[r2SCAN meta-GGA] inverse spinel In2MgO4 (#91): electron band mass = 0.26 mₑ
[r2SCAN meta-GGA] Cs2NaFe(CN)6 (P21/c): electron band mass = 29.00 mₑ
[r2SCAN+rVV10] C22H18N2O4 (#2): electron band mass = 8.70 mₑ
[r2SCAN+U] Zr2MnNa5F15 (#63): electron band mass = 10.00 mₑ
[r2SCAN+rVV10] C12H18S6 (#148): electron band mass = 6.30 mₑ
[r2SCAN+rVV10] Cu2RbICl2 (#11): electron band mass = 0.42 mₑ
[r2SCAN meta-GGA] Y2GeO5 (#15): electron band mass = 0.49 mₑ
[r2SCAN+U] SnNiZnF6 (#149): electron band mass = 5.10 mₑ
[r2SCAN+rVV10] C8H16N2O4 (#4): electron band mass = 4.60 mₑ
[r2SCAN+rVV10] HfRb2Br4F2 (#12): electron band mass = 2.00 mₑ
[r2SCAN+rVV10] K3SmAs2S8 (C2/c): electron band mass = 1.00 mₑ
[r2SCAN meta-GGA] ordered PbZr0.25Ti0.75O3 (#107): electron band mass = 1.10 mₑ
[r2SCAN meta-GGA] HgSrF6 (#166): electron band mass = 5.70 mₑ
[r2SCAN meta-GGA] InAgAs2O7 (#15): electron band mass = 0.35 mₑ
[r2SCAN+U] InFeF6 (#148): electron band mass = 49.00 mₑ
[r2SCAN+rVV10] InSe2 (#12): electron band mass = 0.19 mₑ